Task: estimate the MACE-MPA-0 (machine-learned potential) result for TiCu4Al3 intermetallic (I4/mmm).
Answer: B0 129 GPa

Task: estimate the HSE06 result for Na2TlPO4 (I-42m).
Answer: calculated Eg^dir 4.775 eV

Q: What does HSE06 give for Cs2RbNbSe3Te (Cm)?
A: The average electron effective mass is 1.13 mₑ.

Q: What does DD-r2SCANH give for RbCaSbI6 (P312) (under biaxial strain of +0.75% in the (0001) plane)?
A: The calculated Eg^dir is 4.126 eV.